DFT results

Calculations on a Fe-for-Ga substitution in rhombohedral ZnInGaO4 (indium gallium zinc oxide) (space group R3m, #160) (ordered approximant, q = +1 defect with 4 unpaired e⁻, 1E20 defects/cc, free-carrier scattering not included) with r²SCAN + T-matrix and Boltzmann transport (remark: this method missed its lab check on dopants that give free carriers; leaves out scattering by the defect's spin or reorientation; the change in the bonds probably reaches beyond the atoms calculated; the real, disordered material conducts heat much less well) yield an average phonon-defect scattering rate at 1.5 THz due to the mass difference only of 0.021 ns⁻¹.